Calculated properties

| compound | case | method | remark | NQCC C_Q for ¹⁷O [MHz] |
|---|---|---|---|---|
| a-InGaZnO4 at a low density of 4.75 g/cm³ | O atom (bonded to 1 In, 1 Ga and 1 Zn; 2.43 Å from the defect) at an O vacancy holding one H (charge -1; as H on metal; the missing O was bonded to 2 In, 1 Ga and 1 Zn; nearest metals Zn at 2.1 Å, Ga at 2.2 Å, In at 2.6 Å, Ga at 3.2 Å and In at 3.2 Å) | HSE06 on r2SCAN geometries | such values missed their lab check; a learned potential made the glass; it may ionize in a larger cell; metals trap two of the electrons, and in HSE06 such forms are almost never as stable as charge +1; includes a lasting rearrangement of the glass | 5.26 |